When monoclinic WHfS2Se2 (Pm) is calculated with r²SCAN+D3(BJ), the electronic density of states near the Fermi level (within about 0.4 eV) is 0.440 states/eV per atom.

We ran GGA-PBE on WC-type MoN (P-6m2) and found that its elastic stiffness constant C13 is 216.9 GPa, its elastic stiffness constant C33 is 726.5 GPa and its elastic stiffness constant C44 is 117.3 GPa.